Q: What does DFT (r2SCAN) give for LiNbO3-type lead nickelate?
A: The bulk elastic modulus is 149 GPa.

Q: What does r2SCAN+rVV10 give for F1 H2 Lu3 Te3 (space group P-62m, hexagonal)?
A: The formation energy per atom is -1.72 eV per atom.